We ran LAK ΔSCF on r2SCAN geometries on an O atom (neighbours Zn at 1.89 Å (which has 3 O), Zn at 1.95 Å (4 O), Zn at 1.98 Å (4 O), Zn at 2.03 Å (4 O); 3.03 Å from the defect) at an O vacancy with one H 2.6 Å away (charge +1; as H on metal; the missing O was bonded to 1 In and 3 Zn; the metals nearest to the vacant site are Zn at 2.4 Å, Zn at 2.6 Å, Zn at 2.7 Å, In at 2.9 Å and Zn at 3.1 Å) in In-Zn-O in the amorphous phase (In:Zn at. ratio 1:5) (remark: not checked against measurements; a learned potential made the glass; includes a lasting rearrangement of the glass; without the cell's charged background, about 0.2 eV higher per unit of positive charge) and found that its EB(O 1s) − ⟨EB(O 1s, defect-free film)⟩ is 0.56 eV. We ran HSE06 ΔSCF on an O atom (bonded to 2 Si at 1.62 to 1.64 Å with an angle of 144°; 4.1 Å from the defect's centre; 0.6 Å into the amorphous SiO2 from the interface) at a Si vacancy with added H (charge 0; spin moment 1 μB; 3.0 Å into the Si from the interface) in a stack of SiO2 on Si(001) (model 3) (remark: atoms' shifts narrowly missed their lab check; one small model of the interface; the mean of any spin-split line; atoms move off their sites) and found that its O 1s binding energy shift relative to the average inside the defect-free amorphous SiO2 is -0.81 eV.